Computed values

Within DFT (PBEsol), BeK2Rb2As2 (space group #166) (remark: doubtful) is found to have a mean clamped-ion dielectric constant of 4.745 and an isotropically averaged refractive index n(λ → ∞) of 2.178.

Tl2SCl6 (space group #225) was studied in AK13, where its mean clamped-ion dielectric constant equals 4.021, its isotropically averaged refractive index n(λ → ∞) equals 2.005 and its optical birefringence (extraordinary minus ordinary) equals 0.000.

Within DFT (LDA), TeAsBr (space group P3m1) (remark: doubtful) is found to have a mean clamped-ion dielectric constant of 16.12 and an isotropically averaged refractive index n(λ → ∞) of 4.015.

AlGaInP3 (space group #156) was studied in DFT (PBEsol) (remark: doubtful), where its mean clamped-ion dielectric constant equals 10.02, its average κL at 300 K equals 31.70 W/(m·K), its 300 K lattice thermal conductivity (LTC) transverse to the c axis equals 36.08 W/(m·K), its κL along the c axis at 300 K equals 22.95 W/(m·K), its average lattice thermal conductivity of the isotopically pure crystal at 300 K equals 32.24 W/(m·K) and its isotropically averaged refractive index n(λ → ∞) equals 3.166.